- ordered Sc0.5In0.5N(110) slab [#123], 4.6 Å film: rSCAN electron affinity 3.64 eV